Formula  Space group  Case  Method  Average nearest-neighbor distance ⟨d_NN⟩ [angstrom]  Film thickness measured between the outermost atomic centers [angstrom]  min. internuclear distance [angstrom]
La2NiGaSi2  Imm2  (100) surface, 8.3 Å film  r2SCAN  2.594  6.737  2.277